{"formula": "Sc4CN(101) slab", "sg": "P2/m", "xc": "r²SCAN", "γ_surf [J m⁻²]": 1.31}
{"formula": "Ca4Mg3", "sg": "R-3", "case": "(10-10) surface", "xc": "r²SCAN", "remark": "perhaps lowered by a distortion", "γ_surf [J m⁻²]": 0.62}
{"formula": "Sr3InO", "sg": "Pm-3m", "xc": "r²SCAN", "ΔE_f [eV/atom]": -1.46}
{"formula": "ScAsO3", "sg": "R3c", "xc": "r²SCAN", "mass per unit volume [g/cm^3]": 4.47, "formation energy with respect to competing phases [meV per atom]": 251, "cohesive energy E_c [eV/atom]": 5.39}